- Mn_Mo at the (114)[1-10] symmetric tilt grain boundary in C11b MoSi2, solute on the Mo site 0.5 Å away from the interface plane, boundary area of 0.81 nm² per solute atom: r2SCAN meta-GGA (remark: not checked against measurements) impurity segregation energy with respect to a substitutional lattice site in bulk MoSi2 (negative if bound) -0.39 eV
- Cl substituting for Mo at the coincidence interface of tetragonal MoSi2(110) with O-terminated α-quartz SiO2(0001), one solute atom per 1.59 nm², matched at 9:7 surface cells, rotated by 19°, SiO2 strained by 4.4% and 4%: DFT (PBEsol) (remark: not checked against measurements; an idealized interface, with no sites tried inside the SiO2; the partner has distorted; a lower, rearranged form isn't counted; the solute relaxes over 1 Å off that site) energy change on moving the solute from a substitutional site in bulk MoSi2 to the most stable segregation site -6.75 eV